First-principles data

Q: What does DD-PBE0 give for interstitial O in amorphous Ga-Zn-O with an Ga/Zn atomic ratio of 1/1 (at a site where it rests at charge 0 as a peroxide ion, with O bonded to Zn at 2.02 Å, Ga at 2.04 Å, Zn at 2.25 Å, and O bonded to Zn at 1.99 Å, Zn at 2.02 Å) (remark: a learned potential made the glass; not checked against measurements, and a related check on crystals missed; one site in one model)?
A: The trap depth E_c − E_t (0/2-) is 2.01 eV and the trap level E_t − E_v (0/2-) is 2.42 eV.

Q: What does HISS give for interstitial O in a non-crystalline In-Ga-Zn mixed oxide (In:Ga:Zn = 1:2:1 by moles of metal) (at a site where it rests at charge 0 as a peroxide ion, with O bonded to Zn at 2.04 Å, Zn at 2.04 Å, Zn at 2.05 Å, and O bonded to Ga at 2.01 Å, In at 2.20 Å) (remark: a learned potential made the glass; not checked against measurements, and a related check on crystals missed; one site in one model; includes a lasting rearrangement of the glass)?
A: The trap depth E_c − E_t (0/2-) is 1.63 eV and the trap level E_t − E_v (0/2-) is 2.00 eV.

Q: What does r2SCAN meta-GGA give for a peroxide defect formed by hole self-trapping (charge state +2) in a-InGaZnO4 (cooling rate 270 K/ps) (on atoms within a few Å of an O site at the top of the valence band, originally bonded to Zn at 1.95 Å, In at 2.10 Å, Ga at 2.12 Å, Ga at 2.13 Å) (remark: a learned potential made the glass; not checked against measurements, and a related check on crystals missed; one site in one model; includes a lasting rearrangement of the glass; the holes would rather be in the valence band)?
A: The trap depth E_c − E_t (2+/0) is 1.44 eV and the trap level E_t − E_v (2+/0) is -0.12 eV.

Task: estimate the r2SCAN meta-GGA result for N on O's site in amorphous In-Ga-Zn oxide (In:Ga:Zn = 3:1:2) (at an O site originally bonded to Ga at 1.85 Å, Zn at 2.02 Å, Zn at 2.05 Å, In at 2.11 Å) (remark: a learned potential made the glass; not checked against measurements, and a related check on crystals missed; a single hole may be bound too weakly; one site in one model; includes a lasting rearrangement of the glass).
Answer: donor ionization energy (1+/0) 0.14 eV and trap level E_t − E_v (1+/0) 0.94 eV